{"formula": "TeSe2", "sg": "C2", "case": "(100) surface", "xc": "r²SCAN+rVV10", "ionization potential [eV]": 5.29}
{"formula": "RbReO4", "sg": "Pnma", "case": "(001) surface", "xc": "r²SCAN+rVV10", "ionization potential [eV]": 8.08}
{"formula": "Li2Mn2Al3", "sg": "I4/mmm", "xc": "r2SCAN", "largest atomic moment [μB]": 3.20, "magnetisation [T]": 0.00, "size of the spin polarisation at Fermi level [%]": 0.00, "lead of parallel spins over the best other order [meV per magnetic atom]": -33}
{"formula": "Mn4BSb2", "sg": "I4/mcm", "xc": "r2SCAN", "energy of formation [eV per atom]": -0.12}
{"formula": "LiZr30Ge8N10Te4", "sg": "P2/m", "xc": "a learned potential, on slabs that it relaxed and DFT didn't", "mean surface energy of the equilibrium shape, from slabs that a learned potential relaxed and DFT didn't [J/m²]": 0.66, "share of the equilibrium shape on its main form of face, from slabs that a learned potential relaxed and DFT didn't [%]": 78, "flatness of the equilibrium shape, from slabs that a learned potential relaxed and DFT didn't": 6.62, "elongation of the equilibrium shape, from slabs that a learned potential relaxed and DFT didn't": 1.03, "sphericity of the equilibrium shape, from slabs that a learned potential relaxed and DFT didn't": 0.54}
{"formula": "α-Bi2O2(SeO3)", "xc": "HSE06", "calculated band gap [eV]": 4.06}
{"formula": "Mn4Rh3Te4", "sg": "R3m", "xc": "r2SCAN", "bulk modulus [GPa]": 93}
{"formula": "ThGa3", "sg": "P63/mmc", "xc": "r2SCAN", "bulk modulus [GPa]": 94}
{"formula": "CdBe4Te5", "sg": "Imm2", "case": "(100) surface", "xc": "r²SCAN+rVV10", "ionization potential [eV]": 5.56}
{"formula": "YAg3", "sg": "I4/mmm", "xc": "r2SCAN", "shear modulus [GPa]": 21, "Young's modulus [GPa]": 58}
{"formula": "Ba2Al5As5", "sg": "P3m1", "xc": "r2SCAN", "net moment [μB per atom]": 0.00}
{"formula": "BiAuTe3Cl", "sg": "P-3m1", "xc": "r²SCAN+D4", "density [g/cm³]": 7.57, "energy above competing phases [meV/atom]": 61, "states at Fermi level [per eV per atom]": 0.27}
{"formula": "YNi2Zn3", "sg": "P6/mmm", "xc": "r2SCAN", "energy of formation [eV per atom]": -0.40}
{"formula": "CsHf12In3Bi3", "sg": "R-3m", "xc": "r²SCAN+rVV10", "elongation of the equilibrium shape": 1, "flatness of the equilibrium shape": 8.47, "share of the equilibrium shape on its main form of face [%]": 82, "mean surface energy of the equilibrium shape [J/m²]": 0.40, "sphericity of the equilibrium shape": 0.47}
{"formula": "ZrNiSn", "sg": "Pnma", "case": "(210) surface", "xc": "r2SCAN", "work function [eV]": 3.97}
{"formula": "Ti3W", "sg": "Fm-3m", "xc": "r2SCAN", "density [g/cm³]": 8.23, "energy above competing phases [meV/atom]": 81, "cohesive energy [eV/atom]": 5.45, "states at Fermi level [per eV per atom]": 1.38}